Simulation summary

r2SCAN, from the Fermi surface run on D022 vanadium trialuminide (I4/mmm, #139) finished: average Drude plasma frequency = 1.16 eV